DFT results

With rev-vdW-DF2, we obtain for HCN(ads) → CH(ads) + N(ads) on NbSi2(10-12) (Si termination, Cl precoverage 3.9 nm⁻²) (in-plane cell area 1.53 nm²) (remark: not checked against measurements) a reaction energy (each species adsorbed separately) of -1.02 eV.
With r²SCAN on r²SCAN+rVV10 geometries, we obtain for the reaction La-O + HCl → La-Cl + H-O of one molecule with one La-O bond in a-LaAlO3 (2.6 Å bond (low-product choice), La attacked with 7 O neighbours, leaving O with 4 La neighbours at 97°, 113° and 126° to the bond) (remark: the same calculation in r2SCAN+rVV10 missed its lab check on reaction energies; a learned potential made the glass; other bonds change too; the search is unsure in glasses with a metal; the molecule falls apart with no barrier) a reaction energy (from the free gas and the empty glass, negative if favourable) of -1.22 eV.
Calculations on the reaction Si-O + H2S → Si-SH + H-O of one molecule with one Si-O bond in amorphous SiO2 (OH/Si = 1/6, modeled as Si36O75H6) (scission of one 1.61 Å bond chosen for its low-energy product, with 4 O around the attacked silicon and 2 Si subtending 141° at the leaving oxygen) with rev-vdW-DF2 on r²SCAN+rVV10 geometries (remark: the same calculation in r2SCAN+rVV10 missed its lab check on reaction energies; the glass is a bond-switching model) yield a reaction energy (from the free gas and the empty glass, negative if favourable) of 0.04 eV.
Calculations on the etch step (*C)Si(OH)3 + H2O(g) + H2O(g) → *CH + H2O(g) + Si(OH)4(g) (H2O breaking the last Si-C back bond, with a second H2O as the proton's relay; once the site has reacted with 2 H2O) on H/4H-SiC(0001) at a coverage of one H on every surface Si site (simulation cell of 0.98 nm²) with HSE06-D3(BJ)//r²SCAN+rVV10 (remark: not checked against measurements; may include the relief of strain in an etched pit; on the hexagonally stacked one of this polytype's two terraces; other bonds change too) yield a reaction energy (from the separated reactants to the separated products) of -2.64 eV, a reaction energy (from the separated reactants to the adsorbed products, before desorption) of -3.60 eV and a desorption energy of both gaseous products of 0.96 eV.